Computed values

La₇Ru₃ (Pnma) was studied in DFT-r2SCAN, where its formation energy equals -0.3 eV/atom.

Sr₃Pd₂Au (Cmmm) was studied in DFT-r2SCAN, where its formation energy equals -0.6 eV/atom.

CrV₃Sb₂(PO₄)₆ (P1) was studied in r²SCAN+U, where its formation energy equals -2.4 eV/atom.

NdPdZn (P-62m) was studied in DFT-r2SCAN, where its formation energy equals -0.7 eV/atom.

K3Sr2BiO6 (C2/m) was studied in DFT-r2SCAN, where its formation energy equals -2.0 eV/atom.

La6GaSb2 (P-62m) was studied in r²SCAN+rVV10, where its formation energy equals -0.9 eV/atom.

Within r²SCAN+U+rVV10, KNaCuBr₄ (P2₁/m) is found to have a formation energy of -1.2 eV/atom.

Measurements on ZrN (Fm-3m) find a formation enthalpy of -87 kcal/mol (298 K). Within DFT-r2SCAN, ZrN (P6₃/mmc) is found to have a formation energy of -1.9 eV/atom.

Within r²SCAN+U, Sr3NdTi4O12 (Pm) is found to have a formation energy of -3.5 eV/atom.

Within DFT-r2SCAN, CeDyZn₂As₂O₂ (P4mm) is found to have a formation energy of -2.0 eV/atom.

Within r²SCAN+rVV10, C9H6S2 (P-1) is found to have a formation energy of 0.1 eV/atom.

KRuAsO₆ (P312) was studied in DFT-r2SCAN, where its formation energy equals -1.3 eV/atom.

Within r²SCAN+U, Fe₂V₃O₈ (Cmc2₁) is found to have a formation energy of -2.2 eV/atom.

Within DFT-r2SCAN, CeFe2GeN (Cmcm) is found to have a formation energy of -0.7 eV/atom.

AgSe₅ (Cc) was studied in r²SCAN+rVV10, where its formation energy equals 0.1 eV/atom.

Zr₂Ti₅Co₂Ni (P4/mbm) was studied in DFT-r2SCAN, where its formation energy equals -0.2 eV/atom.

Within DFT-r2SCAN, Ac₂Sc₂Si₂C (I4/mmm) is found to have a formation energy of -0.8 eV/atom.

Within DFT-r2SCAN, V₆RuSi (Pm-3) is found to have a formation energy of -0.4 eV/atom.

Within DFT-r2SCAN, W₇Mo₅ (Cmmm) is found to have a formation energy of 0.0 eV/atom.

Within DFT-r2SCAN, La₂NiRh₃Si₄ (P-4m2) is found to have a formation energy of -1.0 eV/atom.

monoclinic Rb₂KInF₆ was studied in DFT-r2SCAN, where its formation energy equals -3.0 eV/atom.

Within DFT-r2SCAN, YScMn2Ge2C (Cm) is found to have a formation energy of -0.6 eV/atom.

Within DFT-r2SCAN, ordered Ta₂.₅Nb₀.₅C₂ (C2/m) is found to have a formation energy of -0.6 eV/atom.

LaPd3Ga2 (P6/mmm) was studied in DFT-r2SCAN, where its formation energy equals -0.8 eV/atom.